crystal & space group & case & method & remark & workfunction [eV] \\
\hline
monoclinic Cr$_{2}$TiS$_{4}$ & No. 12 & (001) facet, 5.3 Å film & DFT-PBEsol & - & 4.87 \\
tetragonal AgFeAs & No. 129 & (001) facet, 18.3 Å film & DFT (LDA) & doubtful & 3.93 \\
tetragonal CoAu & No. 123 & (110) facet, 9.8 Å film & DFT-PBEsol & - & 5.00 \\
trigonal PtNi$_{2}$CuAl$_{6}$ & No. 156 & (11$\bar{2}$0) facet, 4.1 Å film & DFT-r2SCAN & - & 4.68 \\
trigonal HfTe$_{2}$ & No. 164 & sheet, 2 layers & PBE+D3(BJ) & - & 4.76 \\
Ge2PBr & - & Si substituting for P in a sheet, under +2% of biaxial strain in its plane, 1 in 8 & DFT-PBEsol & doubtful & 5.46 \\
orthorhombic CoNiAl$_{2}$ & No. 25 & (110) facet, 4.3 Å film & DFT-PBE & - & 4.55 \\
monoclinic WMoSi$_{4}$ & No. 12 & (100) facet, 3.9 Å film & DFT (LDA) & - & 4.60 \\